Simulation summary

According to TASK on r²SCAN+rVV10 geometries, a ferroelectric o-phase (Pca21) Hf0.5Zr0.5O2 (001) layer between two grounded Mo (110) contacts (8 cation monolayers, chemically ordered alloy, epitaxially strained bcc Mo, ideal abrupt monodomain, nonpolar reference cubic fluorite, Al substituted for the electrode metal in the plane next to the film at the top interface, P pointing toward the bottom, away from the top interface) (remark: not checked against measurements; an electrode reconstructed) has a shift of the top interface's electron barrier from the unmodified interface's of -0.29 eV.